Simulation summary

loss of one I atom from adsorbed MoOI3 to the Mo(110) surface, leaving MoOI2* and I*, at a silicon precoverage of 14.3 atoms per nm², A = 1.12 nm² by RPBE//rev-vdW-DF2 (remark: the surface itself rearranges) → reverse barrier referenced to the products adsorbed separately 0.17 eV
dissociation of adsorbed O2 into 2 O adatoms on Ru(0001) at a Cp coverage of 1.3 nm⁻², A = 1.59 nm² by RPBE//rev-vdW-DF2 → reverse barrier referenced to the products adsorbed separately 3.46 eV
reaction Ir(acac)3* → Ir(CH3C(O)CC(CH3)O)(acac)2* + H* on Ir(111) precovered with 23.6 B per nm², 1.61 nm² cell, acac: acetylacetonate by rev-vdW-DF2 (remark: this method missed its lab check on clean surfaces' barriers; the surface itself rearranges; the layer rearranges into a higher form than its reference, and a lower one may exist; the search may have missed a lower arrangement of the layer) → reverse barrier referenced to the products adsorbed separately 4.73 eV
reaction CH4* → CH3* + H* on Al-terminated θ-CuAl2(001) precovered with 8.2 CH3 per nm², A = 1.46 nm² by RPBE//rev-vdW-DF2 (remark: the surface itself rearranges; the layer rearranges into a higher form than its reference, and a lower one may exist) → reverse barrier referenced to the products adsorbed separately 1.37 eV
decomposition of adsorbed RhCl to Rh and Cl adatoms on Rh(211) precovered with 7.5 × 10¹⁴ O atoms/cm², A = 1.07 nm² by r2SCAN+rVV10//rev-vdW-DF2 (remark: the same calculation in rev-vdW-DF2 missed its lab check on clean surfaces' barriers; the barrier may be far too high, as the path may not begin at the reactant's lowest pose; the surface itself rearranges; the layer rearranges into a higher form than its reference, and a lower one may exist; the slab's lower magnetic state isn't used) → reverse barrier referenced to the products adsorbed separately 0.49 eV, difference in gas-referenced transition-state energy between the covered and clean surfaces (covered − clean) 1.26 eV
reaction SiH4* → SiH3* + H* on Si-terminated tetragonal MoSi2(112) precovered with 4.0 N(CH3)2 per nm², A = 1.24 nm² by r2SCAN+rVV10//rev-vdW-DF2 (remark: the same calculation in rev-vdW-DF2 missed its lab check on clean surfaces' barriers; an adsorbed state may be short-lived; the saddle has no imaginary mode on a rigid slab) → reverse barrier referenced to the products adsorbed separately 1.34 eV